Computed values

With r2SCAN, we obtain for VAl$_2$ (P6/mmm) an electronic density of states near the Fermi level (within about 0.2 eV) of 0.982 states/eV per atom and an average Fermi velocity of 2.265 10⁵ m/s. With PET-OMAD-S+D3(BJ) (machine-learned potential), we obtain for ordered GaAs$_{0.6}$Sb$_{0.4}$ (I$\bar{4}$m2) a lattice thermal conductivity (κ$_{xx}$ + κ$_{yy}$ + κ$_{zz}$)/3 at 300 K of 15.08 W/mK, an in-plane (⊥ c) lattice thermal conductivity at 300 K of 17.37 W/mK and an isotropic average of the lattice thermal conductivity tensor at 300 K in the absence of isotopic disorder of 15.29 W/mK. With PET-MAD-S 1.6+D3(BJ) (machine-learned potential), we obtain for ordered Mg$_{0.4}$Cd$_{0.2}$Zn$_{0.4}$S (I$\bar{4}$m2) a c$_{44}$ of 32.48 GPa, a Hill-averaged Poisson ratio of 0.344, an isotropic aggregate V$_P$ of 5.327 km s⁻¹, a S-wave velocity of the polycrystalline material of 2.598 km s⁻¹ and a Debye temperature from elastic constants of 312.4 K. Calculations on Ge$_2$N$_2$O (Cmc2$_1$) (+0.8% biaxial strain in the (001) plane) with r2SCAN (remark: without LO-TO splitting) yield a highest Γ-point phonon frequency of 909 1/cm. Calculations on ordered Mg$_{0.5}$Cd$_{0.5}$Se$_{0.5}$Te$_{0.5}$ (R3m) with WC yield a theoretical direct band gap of 0.960 eV. Calculations on LaBi$_2$O$_4$Br (P4/mmm) with r2SCAN yield a lowest optical-branch frequency at the BZ center (negative for an imaginary mode) of 53.08 1/cm. Calculations on ordered In$_{0.75}$Al$_{0.25}$P$_{0.5}$Sb$_{0.5}$ (Pm) with PBEsol yield a S-wave velocity of the polycrystalline material of 2.342 km s⁻¹ and a Debye temperature from elastic constants of 255.9 K. With PBEsol, we obtain for MgHg2Zn5Te8 (P3m1) a Debye temperature from elastic constants of 186.5 K.